{"compound": "TaFeB (tantalum iron boride)", "space_group": "P-62m", "method": "r²SCAN", "volume [Å³ per atom]": 10.9}